{"compound": "WMo3C4", "space_group": "Pmm2", "system": "neutral Mo vacancy (site 2 of 2), 32-atom cell, from the pure elements", "method": "PW91", "remark": "doubtful: it includes the strain energy of another functional's geometry", "formation energy [eV]": 5.9}
{"compound": "monoclinic Si₃CGe₂", "space_group": "No. 8", "system": "neutral Si vacancy (next to 2 C), 30-atom cell, chemical potentials of the pure elements", "method": "GGA-PBEsol", "formation energy [eV]": 2.0}
{"compound": "orthorhombic VTa₂NbC₄", "space_group": "No. 25", "system": "neutral vanadium vacancy, 32-atom cell, chemical potentials of the pure elements", "method": "MACE-MPA-0 (machine-learned potential)", "formation energy [eV]": 4.0}
{"compound": "orthorhombic ordered Ge₀.₂₅Si₀.₇₅", "space_group": "No. 38", "system": "neutral Si vacancy (next to 1 Ge and 3 Si), +0.75% biaxial (112̄0) strain, 32-atom supercell, Si-rich conditions", "method": "PET-MAD-S 1.6 (machine-learned potential)", "formation energy [eV]": 3.0}
{"compound": "tetragonal Au₂Pb", "space_group": "No. 141", "system": "neutral Pb vacancy, -0.8% biaxial (001) strain, 24-atom supercell, Pb-rich conditions", "method": "rSCAN", "formation energy [eV]": 0.7}
{"compound": "orthorhombic indium(III) arsenide", "space_group": "No. 44", "system": "neutral antisite In on the As sublattice, +2.25% biaxial (110) strain, 32-atom supercell, As-rich conditions", "method": "r2SCAN+rVV10", "remark": "doubtful", "formation energy [eV]": 2.6}
{"compound": "CoAl", "space_group": "P213", "system": "neutral Al-on-Co antisite, 32-atom cell, Al-rich", "method": "MACE-MPA-0 (machine-learned potential)", "formation energy [eV]": -0.8}
{"compound": "Ta2Se3S", "space_group": "P3m1", "system": "neutral S-on-Se antisite (site 3 of 3), 24-atom cell, from the pure elements", "method": "PET-OMAD-S (machine-learned potential)", "remark": "doubtful: it includes the strain energy of another functional's geometry", "formation energy [eV]": -0.4}
{"compound": "orthorhombic WRuIr₂O₈", "space_group": "No. 65", "system": "neutral O vacancy (next to 1 Ir, 1 Ru and 1 W), 24-atom cell, chemical potentials of the pure elements", "method": "revTPSS", "remark": "doubtful: it includes the strain energy of another functional's geometry", "formation energy [eV]": 3.6}
{"compound": "trigonal ordered W₀.₇₅Mo₀.₂₅Se₁.₂₅Te₀.₇₅", "space_group": "No. 156", "system": "neutral antisite Te on the W sublattice (site 2 of 3), 36-atom cell, chemical potentials of the pure elements", "method": "LDA", "remark": "doubtful: it includes the strain energy of another functional's geometry", "formation energy [eV]": 3.1}
{"compound": "monoclinic ordered In₀.₅Ga₀.₅Te", "space_group": "No. 10", "system": "neutral O at an interstitial site, 24-atom cell, chemical potentials of the pure elements", "method": "r²SCAN", "remark": "doubtful: it includes the strain energy of another functional's geometry", "formation energy [eV]": -1.2}
{"compound": "orthorhombic lithium magnesium nitride", "system": "neutral antisite Li on the Mg sublattice, 24-atom cell, chemical potentials of the pure elements", "method": "r²SCAN", "remark": "doubtful: it includes the strain energy of another functional's geometry", "formation energy [eV]": 2.0}
{"compound": "orthorhombic In₃SbBi₂", "space_group": "No. 25", "system": "neutral In vacancy (site 3 of 4), 24-atom cell, chemical potentials of the pure elements", "method": "PET-OMAD-S (machine-learned potential)", "formation energy [eV]": 0.6}
{"compound": "hexagonal TiSiC₂", "space_group": "No. 186", "system": "neutral C vacancy (next to 3 Si and 1 Ti), 32-atom cell, chemical potentials of the pure elements", "method": "PET-OMat-S+D3(BJ) (machine-learned potential)", "formation energy [eV]": 1.5}
{"compound": "Ta6SnGe", "space_group": "Pm-3", "system": "neutral Ta vacancy, 32-atom cell, from the pure elements", "method": "PET-OMAD-S (machine-learned potential)", "formation energy [eV]": 2.1}
{"compound": "moncheite (platinum ditelluride)", "system": "neutral H at an interstitial site, 27-atom supercell, Pt-rich conditions", "method": "r²SCAN", "formation energy [eV]": 0.9}